Compound; Symmetry; System; Method; Remark; Result
AcGaGe; #74; -; DFT-r2SCAN; -; calculated electronic band gap 0.00 eV
LiMgBO3; C2/c; -; DFT-r2SCAN; -; density ρ 2.65 g/cm³
CaY2Se4; R-3m; -; HSE06+D3; -; formation energy from the elements -2.18 eV per atom
BaP2Pd2(102); #123; -; DFT-r2SCAN; -; specific surface energy 0.84 J m-2
Si: silicon with 1 H added and 2 Si removed, in charge state −1, structure 53e206; -; -; PBEsol; -; energy relative to the starting structure -1.20 eV
LaThRu4; P-3m1; -; DFT-PBE; -; formation energy from the elements -0.21 eV per atom
GaO6ScSr3; #167; -; DFT-r2SCAN; -; magnetization M 0.00 μB per atom
MgTiO2; P63/mmc; (10-12) surface; DFT-r2SCAN; may be polar; specific surface energy 1.77 J m-2